First-principles data

| crystal | symmetry | system | functional | remark | result |
|---|---|---|---|---|---|
| an O vacancy in amorphous In-Hf-Zn oxide (In:Hf:Zn = 3:1:2) | - | mean over sites | HSE06 + transition-state theory with r²SCAN prefactors | a learned potential made the glass; not checked against measurements; leaves out hops that are too fast for the theory, which lowers the mean | log10 rate constant (s⁻¹) at 250 °C for the lowest-barrier vacancy migration step, q = +2 7.4; log10 rate constant (s⁻¹) at 400 °C for the lowest-barrier vacancy migration step, q = +2 8.6 |
| amorphous Ga-Zn-O with Ga:Zn = 1:1 | - | O atom (of a hydroxyl; neighbours Ga at 1.88 Å (which has 4 O), Zn at 1.99 Å (4 O); H at 0.985 Å; 0.99 Å from the defect) at interstitial H (charge -1; as a hydroxyl; nearest metals Zn at 2.4 Å, Ga at 2.5 Å, Ga at 2.6 Å, Zn at 2.6 Å and Ga at 2.9 Å) | LAK on r²SCAN geometries | such values missed their lab check; a learned potential made the glass; metals trap two of the electrons | NQCC C_Q for ¹⁷O 6.51 MHz; asymmetry parameter η of the electric field gradient tensor 0.84 |
| 3C-SiC | F-43m | Pb on C's site, charge +3, 3 unpaired electrons, no free-carrier scattering, 1e20 defects/cm³ | r²SCAN + T-matrix and Boltzmann transport | this method missed its lab check on dopants that give free carriers; the defect's scattering is probably a little low; leaves out scattering by the defect's spin or reorientation | avg. phonon-defect scattering rate (ΔIFC only, f = 2 THz) 0.27 ns⁻¹; avg. phonon-defect scattering rate (ΔIFC only, f = 3 THz) 1.4 ns⁻¹; avg. phonon-defect scattering rate (ΔIFC only, f = 4 THz) 5.2 ns⁻¹; avg. phonon-defect scattering rate (ΔIFC only, f = 6 THz) 170 ns⁻¹; avg. phonon-defect scattering rate (ΔIFC only, f = 8 THz) 170 ns⁻¹; avg. phonon-defect scattering rate (ΔIFC only, f = 12 THz) 130 ns⁻¹ |
| amorphous Ga-Zn-O with Ga:Zn = 1:2 | - | O atom (bonded to 4 Zn; 3.97 Å from the defect) at interstitial H (charge +1; as a hydroxyl; nearest metals Ga at 2.4 Å, Zn at 2.4 Å, Zn at 2.5 Å, Zn at 2.9 Å and Zn at 3.0 Å) | r2SCAN | such values missed their lab check; a learned potential made the glass; includes a lasting rearrangement of the glass; the sign means little, as η is near 1 | NQCC C_Q for ¹⁷O -2.31 MHz; asymmetry parameter η of the electric field gradient tensor 0.99 |
| amorphous In-Ga-O with In:Ga = 1:1 | - | O atom (bonded to 3 In; to 3 In and 1 Ga without the defect; 2.32 Å from the defect) at an O vacancy with one H 3.0 Å away (charge +1; as H on metal; the missing O was bonded to 2 In and 2 Ga; the metals nearest to the vacant site are In at 2.2 Å, Ga at 2.4 Å, Ga at 2.4 Å, In at 2.8 Å and Ga at 3.4 Å) | HSE06 on r²SCAN geometries | such values missed their lab check; a learned potential made the glass; the sign means little, as η is near 1 | NQCC C_Q for ¹⁷O -4.97 MHz |
| reaction Zr(MeCp)* → Zr(cyclo[C(CH2)CHCHCHCH])* + H* on Al-terminated D023-ZrAl3(110) | - | - | rev-vdW-DF2 | this method missed its lab check; the barrier may be too low, as DFT didn't follow the whole path | activation barrier relative to the adsorbed reactant 0.93 eV |
| Zn2SnO4 | P4122 | interstitial Ag | DD-RSH-CAM | a lower state may be missing; less sure for a partly filled d or f shell; the carriers may be the host's own; a charge may not be stable; the host's gap may be too wide; the guest may have taken a host atom's site; this method missed its lab check | (3+/4+) level relative to the valence band maximum 0.56 eV; (3+/4+) level's depth below the conduction band minimum 4.22 eV |
| interstitial H near the interface of Al2O3 on Al0.25Ga0.75N(0001) | - | 2.4 Å into the Al0.25Ga0.75N from interface 2, the N face, (000-1), of Al0.25Ga0.75N against Al2O3, bonded to 1 N at charge +1, bonded to 2 Al + 1 Ga at charge -1 | HISS | one site in one model; shallow levels aren't counted | stable defect charge at E_F − E_V = 0, with E_V that of Al0.25Ga0.75N 1 e; favored charge state under n-type-limit conditions, E_F = E_C of Al0.25Ga0.75N -1 e |